formula, space group, system, method, result, lab value
Sc3Ti5N8, R-3m, -, MACE-MPA-0 (machine-learned potential), VRH shear modulus G 167.9 GPa; VRH Young's modulus 408.6 GPa; single-crystal elastic constant C11 456.2 GPa; single-crystal elastic constant C12 123.1 GPa; single-crystal elastic constant C13 133.8 GPa; single-crystal elastic constant C33 467.9 GPa, -
trigonal Hf6NO, P3, -, MACE-MPA-0 (machine-learned potential), VRH shear modulus G 65.32 GPa; VRH Young's modulus 172.8 GPa; highest zone-center phonon frequency of the computed cell 478.9 cm-1; total energy with respect to the R-3-ordered phase -1.345 meV atom⁻¹; ν_H 0.323; aggregate compressional wave velocity V_P 4.347 km/s, -
orthorhombic BrI2Na3, Imm2, -, PET-OMat-S (machine-learned potential), VRH shear modulus G 2.09 GPa; VRH Young's modulus 5.91 GPa; ν_H 0.415; aggregate compressional wave velocity V_P 2.337 km/s; isotropic aggregate V_S 0.893 km/s; Debye characteristic temperature from elastic data 86.36 K, -
tetragonal Al2CuRu, P4/mmm, -, PET-OMat-S (machine-learned potential), VRH shear modulus G 86.49 GPa; VRH Young's modulus 218.5 GPa; single-crystal elastic constant C11 244.8 GPa; single-crystal elastic constant C12 115.1 GPa; single-crystal elastic constant C13 103.6 GPa; single-crystal elastic constant C33 250.3 GPa, -
MgCuNiIn, F-43m, -, PET-OMat-S (machine-learned potential), VRH shear modulus G 39.96 GPa; VRH Young's modulus 105.3 GPa; single-crystal elastic constant C11 118.5 GPa; single-crystal elastic constant C12 84.69 GPa; single-crystal elastic constant C44 70.24 GPa; ν_H 0.317, -
BiCuHf2N4, Cmcm, -, PET-OMat-S (machine-learned potential), VRH shear modulus G 40.54 GPa; VRH Young's modulus 104.0 GPa; ν_H 0.283; aggregate compressional wave velocity V_P 3.555 km/s; isotropic aggregate V_S 1.955 km/s; Debye characteristic temperature from elastic data 273.0 K, -
trigonal Hg3STe2, P3m1, lattice parameters set to Cd3STe2 values, PET-OMAD-S (machine-learned potential), VRH shear modulus G 10.20 GPa; VRH Young's modulus 28.56 GPa; single-crystal elastic constant C11 61.14 GPa; single-crystal elastic constant C12 43.65 GPa; single-crystal elastic constant C13 36.18 GPa; single-crystal elastic constant C33 78.62 GPa, -
tetragonal Mg4SrY3, P4/mmm, lattice parameters set to SrCa3Mg4 values, PET-OMat-S (machine-learned potential), VRH shear modulus G 14.20 GPa; VRH Young's modulus 35.78 GPa; single-crystal elastic constant C11 53.75 GPa; single-crystal elastic constant C12 1.18 GPa; single-crystal elastic constant C13 20.11 GPa; single-crystal elastic constant C33 33.41 GPa, -
VTaS4, P2/c, -, DFT-PBEsol, VRH shear modulus G 61.21 GPa; VRH Young's modulus 149.7 GPa; ν_H 0.223; aggregate compressional wave velocity V_P 5.472 km/s; isotropic aggregate V_S 3.269 km/s; Debye characteristic temperature from elastic data 415.6 K, -
TiTaIrNi5, Pmm2, -, DFT-PBEsol, VRH shear modulus G 118.2 GPa; VRH Young's modulus 305.1 GPa; ν_H 0.291; aggregate compressional wave velocity V_P 5.723 km/s; isotropic aggregate V_S 3.109 km/s; Debye characteristic temperature from elastic data 449.4 K, -
rhombohedral Co3CuTa2, R-3m, -, PET-OMat-S (machine-learned potential), VRH shear modulus G 97.17 GPa; VRH Young's modulus 252.6 GPa; single-crystal elastic constant C11 362.2 GPa; single-crystal elastic constant C12 127.7 GPa; single-crystal elastic constant C13 143.9 GPa; single-crystal elastic constant C33 336.0 GPa, -
orthorhombic Cd4Hg4Se7Te, Pmm2, -, PET-OMat-S (machine-learned potential), VRH shear modulus G 14.11 GPa; VRH Young's modulus 37.97 GPa; ν_H 0.345; aggregate compressional wave velocity V_P 3.044 km/s; isotropic aggregate V_S 1.480 km/s; Debye characteristic temperature from elastic data 157.4 K, -
trigonal MoSe6VW, P3m1, -, r2SCAN+rVV10, VRH shear modulus G 31.50 GPa; VRH Young's modulus 77.47 GPa; single-crystal elastic constant C11 177.4 GPa; single-crystal elastic constant C12 46.02 GPa; single-crystal elastic constant C13 12.95 GPa; single-crystal elastic constant C33 42.14 GPa, -
ZrSn2, P6422, -, MACE-MPA-0 (machine-learned potential), VRH shear modulus G 51.44 GPa; VRH Young's modulus 129.7 GPa; single-crystal elastic constant C11 147.7 GPa; single-crystal elastic constant C12 44.19 GPa; single-crystal elastic constant C13 55.75 GPa; single-crystal elastic constant C33 227.6 GPa, -
cubic InNZr3, Pm-3m, -, PET-OMAD-S (machine-learned potential), VRH shear modulus G 48.14 GPa; VRH Young's modulus 128.9 GPa; single-crystal elastic constant C11 205.5 GPa; single-crystal elastic constant C12 97.46 GPa; single-crystal elastic constant C44 44.58 GPa; ν_H 0.339, -
InGaPSb, P2221, on the lattice of InAlPSb, PET-MAD-S 1.6 (machine-learned potential), VRH shear modulus G 29.12 GPa; VRH Young's modulus 74.13 GPa; ν_H 0.273; aggregate compressional wave velocity V_P 4.259 km/s; isotropic aggregate V_S 2.380 km/s; Debye characteristic temperature from elastic data 262.2 K, -
delta-Al3Ni2, P-3m1, -, PET-OMat-S (machine-learned potential), VRH shear modulus G 84.46 GPa; VRH Young's modulus 208.9 GPa; single-crystal elastic constant C11 235.8 GPa; single-crystal elastic constant C12 87.89 GPa; single-crystal elastic constant C13 64.80 GPa; single-crystal elastic constant C33 285.5 GPa, Young's modulus = 224 GPa
monoclinic MgO4Sr, C2, -, MACE-MPA-0 (machine-learned potential), VRH shear modulus G 36.08 GPa; VRH Young's modulus 95.72 GPa; ν_H 0.326; aggregate compressional wave velocity V_P 6.039 km/s; isotropic aggregate V_S 3.067 km/s; Debye characteristic temperature from elastic data 438.7 K, -
tetragonal AgPb2PdPt4, I4/mmm, -, PET-OMAD-S (machine-learned potential), VRH shear modulus G 43.24 GPa; VRH Young's modulus 119.1 GPa; ν_H 0.377; aggregate compressional wave velocity V_P 3.570 km/s; isotropic aggregate V_S 1.587 km/s; Debye characteristic temperature from elastic data 207.2 K, -
Ca2ZnO3, P-3m1, -, DFT (LDA), VRH shear modulus G 66.37 GPa; VRH Young's modulus 173.5 GPa; single-crystal elastic constant C11 239.1 GPa; single-crystal elastic constant C12 121.6 GPa; single-crystal elastic constant C13 93.63 GPa, -
La3Pt2CuIn3, P-62m, -, SevenNet-l3i5 (machine-learned potential), VRH shear modulus G 18.58 GPa; VRH Young's modulus 51.64 GPa; single-crystal elastic constant C11 104.0 GPa; single-crystal elastic constant C12 66.43 GPa; single-crystal elastic constant C13 68.13 GPa; single-crystal elastic constant C33 89.57 GPa, -
CaAu4Pt2, I4/mmm, -, PET-OMAD-S (machine-learned potential), VRH shear modulus G 41.18 GPa; VRH Young's modulus 113.3 GPa; single-crystal elastic constant C11 195.1 GPa; single-crystal elastic constant C12 150.8 GPa; single-crystal elastic constant C13 104.8 GPa; single-crystal elastic constant C33 262.1 GPa, -
triclinic Bi9S2Se4, P-1, -, PET-OMAD-S (machine-learned potential), VRH shear modulus G 11.41 GPa; VRH Young's modulus 31.63 GPa; ν_H 0.386; aggregate compressional wave velocity V_P 2.642 km/s; isotropic aggregate V_S 1.139 km/s; Debye characteristic temperature from elastic data 125.5 K, -
rhombohedral CdF3Na, R3c, lattice parameters set to NaHgF3 values, PET-MAD-S 1.6 (machine-learned potential), VRH shear modulus G 21.38 GPa; VRH Young's modulus 55.59 GPa; single-crystal elastic constant C11 79.43 GPa; single-crystal elastic constant C12 36.63 GPa; single-crystal elastic constant C13 33.16 GPa; single-crystal elastic constant C33 58.26 GPa, -
monoclinic C6H6Se4, P21, -, rVV10, VRH shear modulus G 4.10 GPa; VRH Young's modulus 11.15 GPa; ν_H 0.358, -
monoclinic CoSc5, C2/m, -, PET-OMat-S (machine-learned potential), VRH shear modulus G 29.72 GPa; VRH Young's modulus 76.01 GPa; ν_H 0.279; aggregate compressional wave velocity V_P 5.164 km/s; isotropic aggregate V_S 2.860 km/s; Debye characteristic temperature from elastic data 340.5 K, -
tetragonal NiPt9Ta2, P4/mmm, -, EAM (force field), VRH shear modulus G 40.74 GPa; VRH Young's modulus 114.9 GPa; single-crystal elastic constant C11 259.8 GPa; single-crystal elastic constant C12 224.3 GPa; single-crystal elastic constant C13 196.3 GPa; single-crystal elastic constant C33 212.2 GPa, -
orthorhombic In2MgN4Zr, Pmm2, -, PET-OMAD-S (machine-learned potential), VRH shear modulus G 58.32 GPa; VRH Young's modulus 153.8 GPa; ν_H 0.319; aggregate compressional wave velocity V_P 6.078 km/s; isotropic aggregate V_S 3.136 km/s; Debye characteristic temperature from elastic data 433.3 K, -
hexagonal AgZn5, P-62m, -, PET-OMAD-S (machine-learned potential), VRH shear modulus G 40.38 GPa; VRH Young's modulus 107.5 GPa; single-crystal elastic constant C11 156.0 GPa; single-crystal elastic constant C12 82.15 GPa; single-crystal elastic constant C13 83.39 GPa; single-crystal elastic constant C33 148.3 GPa, -
trigonal Cd4HgSe6Zn, P3m1, -, DFT-r2SCAN, VRH shear modulus G 15.62 GPa; VRH Young's modulus 42.65 GPa; single-crystal elastic constant C11 72.62 GPa; single-crystal elastic constant C12 43.53 GPa; single-crystal elastic constant C13 38.13 GPa, -
Ti3Pt2NiSi3, Cm, -, SevenNet-l3i5 (machine-learned potential), VRH shear modulus G 47.03 GPa; VRH Young's modulus 128.9 GPa; highest zone-center phonon frequency of the computed cell 340.9 cm-1; total energy with respect to the Imm2-ordered phase 7.161 meV atom⁻¹; ν_H 0.370; aggregate compressional wave velocity V_P 5.425 km/s, -
cubic HNa, Fm-3m, -, DFT-PBEsol, VRH shear modulus G 20.30 GPa; VRH Young's modulus 47.51 GPa; single-crystal elastic constant C11 47.31 GPa; single-crystal elastic constant C12 12.32 GPa; single-crystal elastic constant C44 22.43 GPa, -